Computed values

ωB97X-D3(BJ) run on gaseous PH2(SiMe3)⁺, doublet, cation of: (trimethylsilyl)phosphine finished: zero-point energy = 3.500 eV
PBEsol (partly with r2SCAN force constants) + T-matrix and Boltzmann transport run on zinc-blende GaAs (space group F-43m), Ti on Ga's site, charge +1, no free-carrier scattering, 1e20 defects/cm³ (remark: the same calculation in r2SCAN missed its lab check on dopants that give free carriers; the defect's scattering is probably a little low; from a small supercell, whose images affect the defect strongly) finished: lattice thermal conductivity at 300 K with defect scattering from force-constant changes only = 21.8 W m-1 K-1
r2SCAN on HSE06 geometries run on monoclinic HfO2, Ru interstitial (Ru_i), charge +1, spin 1/2, about Ci symmetry, nucleus: O with 4 Hf at 2.13 to 2.28 Å, 3.37 Å from the atom with the most spin, mean of 2 alike finished: quadrupolar coupling constant χ of oxygen-17 = -0.68 MHz, ∫(ρ↑ − ρ↓) dV over the atom's Voronoi cell = 0.004 electrons
HISS run on W on In's site with added H near the interface of amorphous Al2O3 on bixbyite In2O3(001), 6.6 Å into the bixbyite In2O3 from interface 1 (remark: one site in one model; one charge is only metastable; the passivant doesn't stay bonded at the defect; the same calculation in HSE06 missed its lab check) finished: E(+3/+2) − EV in bixbyite In2O3 = 3.69 eV, E(+3/+1) − EV in bixbyite In2O3 = 3.68 eV, E(+2/+1) − EV in bixbyite In2O3 = 3.66 eV